GGA-PBEsol predicts that ordered AlP0.2As0.6Sb0.2 (space group C222, #21) (C2-type order, 40% pairs of dissimilar atoms) (remark: doubtful) has a static k value of 11.9.